DFT results

When a Zn atom (bonded to 4 O; 3.43 Å from the defect) at interstitial H (charge +1; as a hydroxyl; nearest metals Ga at 2.5 Å, Ga at 2.5 Å, In at 2.6 Å, Ga at 2.9 Å and Ga at 3.3 Å) in amorphous indium gallium zinc oxide with an atomic ratio of In:Ga:Zn = 1:2:1 is calculated with r2SCAN (remark: not checked against measurements; a learned potential made the glass; without the cell's charged background, about 0.2 eV higher per unit of positive charge; with the core hole its sign may differ), the Zn 1s binding energy shift without final-state effects, relative to the Zn average in the defect-free film is -0.16 eV and the initial-state ΔBE(Zn 1s) vs. the same atom without the defect is 0.13 eV.

We ran r2SCAN on a Zn atom (bonded to 4 O; 3.28 Å from the defect) at an O vacancy (charge 0; the missing O was bonded to 2 In and 2 Zn; nearest metals In at 1.4 Å, Zn at 2.0 Å, Zn at 2.0 Å, Zn at 3.3 Å and Ga at 3.3 Å) in amorphous InGaZnO4 (cooled at 270 K/ps) (remark: not checked against measurements; a learned potential made the glass; the structure isn't a minimum in HSE06; includes a lasting rearrangement of the glass; with the core hole its sign may differ) and found that its Zn 1s binding energy shift without final-state effects, relative to the Zn average in the defect-free film is -0.08 eV and its initial-state ΔBE(Zn 1s) vs. the same atom without the defect is -0.07 eV.

When a Zn atom (bonded to 4 O; 3.10 Å from the defect) at an O vacancy (charge 0; the missing O was bonded to 3 In and 1 Zn; nearest metals In at 2.0 Å, In at 2.0 Å, In at 2.7 Å, Zn at 2.7 Å and Zn at 2.9 Å) in amorphous In-Zn oxide (In:Zn = 1:3) is calculated with r2SCAN (remark: not checked against measurements; a learned potential made the glass; it may ionize in a larger cell; with the core hole its sign may differ), the Zn 1s binding energy shift without final-state effects, relative to the Zn average in the defect-free film is 0.11 eV and the initial-state ΔBE(Zn 1s) vs. the same atom without the defect is 0.14 eV.

When a Zn atom (bonded to 4 O; 3.55 Å from the defect) at an O vacancy (charge +2; the missing O was bonded to 2 In and 2 Zn; nearest metals Zn at 1.8 Å, In at 2.3 Å, Zn at 2.9 Å, In at 2.9 Å and Zn at 3.2 Å) in amorphous In-Ga-Zn oxide (In:Ga:Zn = 2:1:2) is calculated with r2SCAN (remark: not checked against measurements; a learned potential made the glass; without the cell's charged background, about 0.2 eV higher per unit of positive charge; with the core hole its sign may differ), the Zn 1s binding energy shift without final-state effects, relative to the Zn average in the defect-free film is -0.22 eV and the initial-state ΔBE(Zn 1s) vs. the same atom without the defect is -0.09 eV.

When a Zn atom (bonded to 4 O; 3.94 Å from the defect) at interstitial H (charge -1; as a hydroxyl; nearest metals Zn at 2.5 Å, Zn at 2.6 Å, In at 2.7 Å, In at 2.8 Å and Zn at 2.9 Å) in amorphous indium gallium zinc oxide with an atomic ratio of In:Ga:Zn = 1:1:4 is calculated with r2SCAN (remark: not checked against measurements; a learned potential made the glass; it may ionize in a larger cell; metals trap two of the electrons, and in HSE06 such forms are almost never as stable as charge +1; without the cell's charged background, about 0.2 eV higher per unit of positive charge; with the core hole its sign may differ), the Zn 1s binding energy shift without final-state effects, relative to the Zn average in the defect-free film is -0.01 eV and the initial-state ΔBE(Zn 1s) vs. the same atom without the defect is 0.04 eV.

When a Zn atom (bonded to 4 O; 3.70 Å from the defect) at interstitial H (charge -1; as H on metal; nearest metals Zn at 1.8 Å, In at 1.9 Å, In at 2.8 Å, Zn at 3.1 Å and Ga at 3.3 Å) in amorphous indium gallium zinc oxide with an atomic ratio of In:Ga:Zn = 3:1:2 is calculated with r2SCAN (remark: not checked against measurements; a learned potential made the glass; usually not the lowest form at this charge; without the cell's charged background, about 0.2 eV higher per unit of positive charge; with the core hole its sign may differ), the Zn 1s binding energy shift without final-state effects, relative to the Zn average in the defect-free film is 0.06 eV and the initial-state ΔBE(Zn 1s) vs. the same atom without the defect is -0.17 eV.

We ran r2SCAN on a Zn atom (bonded to 4 O; 3.83 Å from the defect) at interstitial H (charge -1; as H on metal; nearest metals Zn at 1.6 Å, Zn at 1.7 Å, Zn at 2.7 Å, Zn at 2.7 Å and Zn at 2.8 Å) in In-Zn-O in the amorphous phase (In:Zn at. ratio 1:5) (remark: not checked against measurements; a learned potential made the glass; usually not the lowest form at this charge; without the cell's charged background, about 0.2 eV higher per unit of positive charge; with the core hole its sign may differ) and found that its Zn 1s binding energy shift without final-state effects, relative to the Zn average in the defect-free film is -0.17 eV and its initial-state ΔBE(Zn 1s) vs. the same atom without the defect is 0.10 eV.

When a Zn atom (bonded to 4 O; 2.37 Å from the defect) at interstitial H (charge +1; as a hydroxyl; nearest metals Zn at 2.2 Å, Zn at 2.4 Å, Zn at 2.5 Å, Ga at 2.5 Å and In at 2.7 Å) in amorphous indium gallium zinc oxide with an atomic ratio of In:Ga:Zn = 1:1:2 is calculated with r2SCAN (remark: not checked against measurements; a learned potential made the glass; without the cell's charged background, about 0.2 eV higher per unit of positive charge; with the core hole its sign may differ), the Zn 1s binding energy shift without final-state effects, relative to the Zn average in the defect-free film is 0.13 eV and the initial-state ΔBE(Zn 1s) vs. the same atom without the defect is 0.19 eV.

We ran r2SCAN on a Zn atom (bonded to 4 O; 2.66 Å from the defect) at interstitial H (charge -1; as a hydroxyl; nearest metals Zn at 2.7 Å, In at 2.7 Å, In at 2.8 Å, Zn at 2.8 Å and In at 3.0 Å) in amorphous In-Zn oxide (In:Zn = 1:1) (remark: not checked against measurements; a learned potential made the glass; it may ionize in a larger cell; metals trap two of the electrons, and in HSE06 such forms are almost never as stable as charge +1; includes a lasting rearrangement of the glass; without the cell's charged background, about 0.2 eV higher per unit of positive charge; with the core hole its sign may differ) and found that its Zn 1s binding energy shift without final-state effects, relative to the Zn average in the defect-free film is 0.01 eV and its initial-state ΔBE(Zn 1s) vs. the same atom without the defect is -0.01 eV.

We ran r2SCAN on a Zn atom (bonded to 4 O; 4.00 Å from the defect) at an O vacancy holding two H (charge 0; as two H on metals; the missing O was bonded to 2 Ga and 1 Zn; nearest metals Ga at 1.8 Å, Zn at 2.0 Å, Zn at 2.5 Å, Zn at 2.6 Å and Zn at 3.5 Å) in amorphous Ga-Zn oxide (Ga:Zn = 1:2) (remark: not checked against measurements; a learned potential made the glass; includes a lasting rearrangement of the glass; with the core hole its sign may differ) and found that its Zn 1s binding energy shift without final-state effects, relative to the Zn average in the defect-free film is -0.36 eV and its initial-state ΔBE(Zn 1s) vs. the same atom without the defect is -0.64 eV.

We ran r2SCAN on a Zn atom (bonded to 4 O; 3.71 Å from the defect) at an O vacancy (charge 0; the missing O was bonded to 4 Zn; nearest metals Zn at 1.6 Å, Zn at 1.7 Å, Zn at 1.7 Å, Zn at 1.9 Å and Zn at 3.7 Å) in Ga-Zn-O in the amorphous phase (Ga:Zn at. ratio 1:5) (remark: not checked against measurements; a learned potential made the glass; with the core hole its sign may differ) and found that its Zn 1s binding energy shift without final-state effects, relative to the Zn average in the defect-free film is -0.12 eV and its initial-state ΔBE(Zn 1s) vs. the same atom without the defect is -0.03 eV.

When a Zn atom (bonded to 4 O; 3.46 Å from the defect) at an O vacancy holding two H (charge +2; as one H on metal and a hydroxyl; the missing O was bonded to 1 In and 2 Zn; nearest metals Zn at 1.9 Å, In at 2.2 Å, Zn at 2.4 Å, In at 3.1 Å and Zn at 3.6 Å) in amorphous indium gallium zinc oxide with an atomic ratio of In:Ga:Zn = 2:1:3 is calculated with r2SCAN (remark: not checked against measurements; a learned potential made the glass; without the cell's charged background, about 0.2 eV higher per unit of positive charge; with the core hole its sign may differ), the Zn 1s binding energy shift without final-state effects, relative to the Zn average in the defect-free film is 0.05 eV and the initial-state ΔBE(Zn 1s) vs. the same atom without the defect is 0.10 eV.

When a Zn atom (bonded to 4 O; 2.29 Å from the defect) at an O vacancy holding one H (charge -1; as H on metal; the missing O was bonded to 1 Ga and 3 Zn; nearest metals Zn at 1.4 Å, Zn at 1.4 Å, Zn at 1.6 Å, Zn at 3.4 Å and Zn at 3.4 Å) in amorphous indium gallium zinc oxide with an atomic ratio of In:Ga:Zn = 1:3:6 is calculated with r2SCAN (remark: not checked against measurements; a learned potential made the glass; metals trap two of the electrons, and in HSE06 such forms are almost never as stable as charge +1; without the cell's charged background, about 0.2 eV higher per unit of positive charge; with the core hole its sign may differ), the Zn 1s binding energy shift without final-state effects, relative to the Zn average in the defect-free film is -0.32 eV and the initial-state ΔBE(Zn 1s) vs. the same atom without the defect is -0.46 eV.

When a Zn atom (bonded to 4 O; 3.87 Å from the defect) at an O vacancy holding one H (charge -1; as H on metal; the missing O was bonded to 4 In; nearest metals In at 1.9 Å, In at 2.2 Å, In at 2.3 Å, In at 2.7 Å and Zn at 2.9 Å) in amorphous In-Zn oxide (In:Zn = 1:2) is calculated with r2SCAN (remark: not checked against measurements; a learned potential made the glass; it may ionize in a larger cell; metals trap two of the electrons, and in HSE06 such forms are almost never as stable as charge +1; without the cell's charged background, about 0.2 eV higher per unit of positive charge; with the core hole its sign may differ), the Zn 1s binding energy shift without final-state effects, relative to the Zn average in the defect-free film is -0.21 eV and the initial-state ΔBE(Zn 1s) vs. the same atom without the defect is -0.08 eV.

We ran r2SCAN on a Zn atom (bonded to 4 O; 3.20 Å from the defect) at an O vacancy holding one H (charge +1; as H on metal; the missing O was bonded to 2 Ga and 2 Zn; nearest metals Ga at 1.8 Å, Zn at 2.1 Å, Ga at 2.4 Å, Zn at 2.6 Å and Ga at 3.4 Å) in Ga-Zn-O in the amorphous phase (Ga:Zn at. ratio 2:1) (remark: not checked against measurements; a learned potential made the glass; without the cell's charged background, about 0.2 eV higher per unit of positive charge; with the core hole its sign may differ) and found that its Zn 1s binding energy shift without final-state effects, relative to the Zn average in the defect-free film is -0.36 eV and its initial-state ΔBE(Zn 1s) vs. the same atom without the defect is 0.07 eV.